Calculated properties

V_O in amorphous In-Sn-O (In:Sn = 5:1 at. ratio) by HSE06 (remark: a learned potential made the glass; probably too shallow; leaves out levels buried in the valence band; some of its traps are shallow in r2SCAN, and may ionise in a larger cell) -> standard deviation over sites of the occupied Kohn-Sham defect level, charge 0 0.24 eV
interstitial H in amorphous In-Sn-Zn-O with an In:Sn:Zn atomic ratio of 1:1:1 by HSE06 (relaxed in HSE06) (remark: a learned potential made the glass; not checked against measurements; leaves out levels buried in the valence band; some of its traps are shallow in r2SCAN, and may ionise in a larger cell) -> site-to-site standard deviation of the filled KS defect state, q = -1, hydroxyl plus two trapped electrons 0.31 eV
an O vacancy holding one H in amorphous In-W oxide (In:W = 5:1) by DD-PBE0 (remark: a learned potential made the glass; not checked against measurements; leaves out levels buried in the valence band; some of its traps are shallow in r2SCAN, and may ionise in a larger cell) -> standard deviation over sites of the occupied Kohn-Sham defect level, charge -1 0.41 eV
an O vacancy holding one H in amorphous In-Ga-Sn-Zn oxide (In:Ga:Sn:Zn = 2:1:1:2) by HSE06 (remark: a learned potential made the glass; not checked against measurements; leaves out levels buried in the valence band; some of its traps are shallow in r2SCAN, and may ionise in a larger cell) -> standard deviation over sites of the occupied Kohn-Sham defect level, charge -1 0.38 eV